vdW-DF-C09 predicts that a film with its surfaces parallel to the (001) planes of Co4 Ge6 Sr1 (about 8 Å thick, orientation given in the ordered crystal's axes, with silicon in place of the outermost germanium) has an ionization energy of 4.14 eV. GGA-PBEsol predicts that a neutral oxygen interstitial defect in ordered Sc0.625Al0.375N (space group P4mm, No. 99) (supercell size: 32 atoms) has a theoretical max. energy gap near EF of 0.267 eV and a theoretical HOMO-LUMO energy gap ΔEHL of 0.267 eV. GGA-PBEsol predicts that Au1 Bi1 Ni1 (space group F-43m, No. 216) has a mean density of states in a window of roughly ±0.4 eV centred on EF of 0.507 states/eV per atom. r²SCAN predicts that Mo1 O4 Ta1 (space group I41md, No. 109) has a unit-cell parameter a of 6.881 Å, a unit-cell edge length c of 5.780 Å, a crystal density of 8.274 g/cm3, an average nearest-neighbor distance of 1.984 Å and a shortest interatomic distance of 1.936 Å. GGA-PBEsol predicts that Ni1 Ru6 Ta5 (space group Immm, No. 71) has a mean density of states in a window of roughly ±0.4 eV centred on EF of 0.682 states/eV per atom. AM05 predicts that antimony on the tellurium site in P2 Pd7 Sn1 Te2 (space group I4/mmm, No. 139) (1-in-4 replacement) (remark: doubtful: the average over energy may be far from the value at the Fermi level itself, and can even change the other way) has a mean density of states in a window of roughly ±0.4 eV centred on EF of 0.397 states/eV per atom. r²SCAN predicts that a film with its surfaces parallel to the (110) planes of Fe1 Ga1 V1 (approx. thickness 10 Å, Al instead of the outermost Ga) (remark: doubtful) has a theoretical E_gap of 0.00 eV. r2SCAN+SOC gives Cu1 Hf1 Mg1 Zn1 (space group F-43m, No. 216) (remark: doubtful: it includes the strain energy of another functional's geometry) a formation energy of -0.16 eV per atom. GGA-PBEsol predicts that chlorine on the sulfur site in a sheet of S1 Se1 Ti1 (1-in-12 replacement) (remark: doubtful) has a work function φ of 5.36 eV. r²SCAN gives the (11-20) surface of GdCuO2 (space group R-3m) (7.2 Å film) an ionization energy of 3.90 eV. GGA-PBEsol predicts that a neutral arsenic-on-indium antisite defect in ordered In0.25Al0.75As0.75Sb0.25 (space group P3m1, No. 156) (32-atom supercell, elemental reference states) has a ΔEf of 1.48 eV. r²SCAN gives a neutral tantalum monovacancy (next to 8 Ru, 4 Ta and 2 Ti) in Nb1 Ru6 Ta2 Ti3 (space group P4mm, No. 99) (supercell size: 24 atoms) an avg. 1NN radial relaxation around the defect (+ outward, − inward) of -0.020 Å and a displacement d_max of the most displaced host atom of 0.084 Å. HSEsol predicts that the (010) surface of MgCd3SSe3 (space group Cm) (6.4 Å film) has an ionization energy of 6.52 eV. r²SCAN predicts that phosphorus on the tellurium site in B3 beryllium telluride (1-in-27 replacement) has a substitutional energy of 1.15 eV. r2SCAN+D3(BJ) predicts that an isolated sheet of Hf1 Pt1 Se2 Te2 (space group Cm, No. 8) (1 monolayer) has a formation energy of -0.71 eV per atom. vdW-DF2 gives a neutral native cesium interstitial in Cl6 Cs1 Mn1 V1 (space group P312, No. 149) (supercell size: 27 atoms) a mean density of states in a window of roughly ±0.4 eV centred on EF of 0.332 states/eV per atom, a spin polarization around the Fermi energy of 100 %, a net spin magnetic moment per cell of 22 Bohr magnetons and a highest spin magnetic moment among all atomic sites of 4.514 Bohr magnetons.